Li2GaAlO4(010) surface (C2/m), 5.7 Å slab / PBEsol / E_vac − E_VBM: 6.18 eV